DFT results

Compound  Space group  System  Theory  Remark  Result
low quartz (silica)  -  Cr_{Si}, net spin 3 μB at charge -1 and 4 μB at charge -2, in a metastable form at charge -2  DD-r2SCAN  such barriers missed their lab check, and real ones can be far lower  ΔEb for electron capture, q = -1 (classical, from potential energy curves along the configuration coordinate) 0.00 eV; non-radiative electron-capture barrier by Marcus theory, starting from charge state -1 0.00 eV
amorphous InGaZnO4 of low density (4.75 g/cm³)  -  O atom (bonded to 4 In; 3.36 Å from the defect) at interstitial H (charge -1; as H on metal; nearest metals Zn at 1.7 Å, In at 2.2 Å, In at 2.2 Å, Ga at 2.9 Å and In at 3.3 Å)  HSE06 on r2SCAN geometries  such values missed their lab check; a learned potential made the glass; usually not the lowest form at this charge; includes a lasting rearrangement of the glass  C_Q(¹⁷O) 3.96 MHz
TiN  Fm-3m  in biaxial tension in (100), equal strains in the plane, free along its normal  GGA-PBEsol  past the first instability in r2SCAN  true stress averaged over the two in-plane directions at ε_biax = 6% 29.5 GPa; true stress averaged over the two in-plane directions at ε_biax = 8% 34.5 GPa; true stress averaged over the two in-plane directions at ε_biax = 10% 38.2 GPa; true stress averaged over the two in-plane directions at ε_biax = 12% 40.6 GPa; true stress averaged over the two in-plane directions at ε_biax = 14% 41.6 GPa; true stress averaged over the two in-plane directions at ε_biax = 16% 41.8 GPa
Ge–O bond cleavage in GeCl(OH)2-OGeH3 (a cluster model of GeO2) by OH⁻ in aqueous solution  -  3 further explicit waters, etchant at 1 mol/L, associative path  r2SCAN-D4/SMD//B3LYP-D4  this method missed its lab check  Gibbs free energy of the reactant complex relative to the separated reactants at 25 °C -24.5 kJ mol⁻¹; ΔG(separated reactants → TS1) for Ge-O formation with 2 H transfers at 25 °C 4.5 kJ mol⁻¹; Gibbs energy change from the separated reactants to the first intermediate (adduct) at 25 °C -48.4 kJ mol⁻¹; TS2 free energy vs. free reactants (2 H transfers, 25 °C) -1.6 kJ mol⁻¹; ΔG(IM2) relative to isolated reactants (adduct, T = 25 °C) -0.7 kJ mol⁻¹; free energy at 25 °C of the third activated complex (cleavage of the Ge-O bond) with the separated reactants taken as zero 7.8 kJ mol⁻¹
isolated neutral Sr–Re diatomic system  -  lowest electronic state found, relative to the separate atoms  scalar-relativistic PBE0  not checked against measurements; lacks spin-orbit coupling, which matters here  interaction energy at a separation of 1.8 Å 5.785 eV; interaction energy at a separation of 2 Å 2.030 eV; interaction energy at a separation of 2.2 Å 0.626 eV; interaction energy at a separation of 2.4 Å 0.094 eV; interaction energy at a separation of 2.6 Å 0.006 eV
hexagonal wurtzite Al0.75Sc0.25N with a cation-site Zn fraction of 4.17% and an anion-site O fraction of 4.17%  -  stress-free, one quasi-random Al34Sc12Zn2N46O2 cell  HSE  not checked against measurements  cell parameter a 3.223 Å; lattice constant c 5.016 Å
reaction Ru(dmbd)(CO)3* + O* → Ru(CH3C(CH)C(CH2)CH3)(CO)3* + OH* on Ru(10-15)  -  dmbd: 2,3-dimethylbutadiene  r2SCAN+rVV10//rev-vdW-DF2  the same calculation in rev-vdW-DF2 missed its lab check; only an estimate, as no saddle converged  ETS − EIS, with the reactants adsorbed separately as the initial state 1.57 eV
transformation of Si(NH2)4 plus H3PO4 into NH3 plus Si(NH2)3(OP(O)(OH)2) under aqueous conditions  -  undissociated molecules at 1 mol/L in pure water, no explicit solvent  ωB97M-V/C-PCM//B3LYP-D4  checked against only a few measurements  free energy of reaction ΔGr (T = 25 °C) -76.3 kJ mol⁻¹